Calculated properties

- gaseous MnCp(CO)(OH2)⁻, quartet, in loosely held pieces, anion of: aqua(carbonyl)(cyclopentadienyl)manganese: ωB97X-D3(BJ) closest Mn-C distance 1.775 Å